When Al0.2Ga0.8As (alloy, F-43m) is measured, the band gap is 1.76 eV (film, low temperature, -400 mV bias, photocurrent onset).
Q: What does HSE06@PBE give for Ga4AlAs5(100) (space group Imm2) (4.0 Å thick) (remark: doubtful: the k-points may have missed a band edge, or a crossing of bands)?
A: The computed smallest direct gap is 2.263 eV.

Q: What does GGA-PBEsol give for Pb5Se3Te2 (space group C2/m)?
A: The lattice constant a is 14.61 Å, the lattice constant b is 4.405 Å, the lattice constant c is 10.77 Å, the density is 8.415 g/cm³, the mean distance to the nearest neighbour is 3.075 Å and the β of the conventional cell is 119.5 °.